| Crystal | Space group | Case | Theory | Minimum optical phonon frequency ω$_{min}$ at the Γ point (imaginary modes negative) [cm⁻¹] |
|---|---|---|---|---|
| Al$_2$In$_3$As$_3$Sb$_2$ | R3m, No. 160 | ε$_{biax}$ = +1.5% in the (10-10) plane | MACE-MPA-0 (machine-learned potential) | 25.87 |
| Al$_2$Mg$_2$Te$_4$Se | P-3m1, No. 164 | uniaxially strained by -0.5% along [1-100] | PET-OMAD-S+D3(BJ) (machine-learned potential) | 29.94 |